Computed values

According to HSE06, W on Nb's site in R-Nb2O5 (space group C2/m) (remark: further charges may be stable) has a donor level (+/0) above Ev of 3.31 eV and a donor ionization energy (+/0) of 0.50 eV. At the HSE06 level, Ba2CaO2F2(1 0 1) (space group I4/mmm, tetragonal) (top layer F, then Ba, from the bulk band edges) shows an IP of 4.2 eV. According to r²SCAN, a dilute Ni solute in B20 FeGe (space group P213) (remark: it replaces Fe; with a chemical potential of -0.1 eV for the replaced atom) has a dissolution energy from the elemental solute of -0.48 eV. According to r²SCAN, YCo(CN)6(10-10) (space group P63/mmc, hexagonal) (top layer 2 N, then Y, from the bulk band edges) has an IP of 7.8 eV.